PET-OMat-S (machine-learned potential) gives NbSi4Ti2V [Pmmm] (biaxially strained by -4.5% in the (010) plane) an energy relative to the unstrained cell of 67.05 meV/atom and a mean in-plane stress, positive in tension of -18.54 GPa.

PET-MAD-S 1.6 (machine-learned potential) gives C14H18Br2At2N2 [P-1] (-1.5% axial strain in the [100] direction) an energy relative to the unstrained cell of 0.055 meV/atom and a uniaxial stress, positive in tension of -0.085 GPa.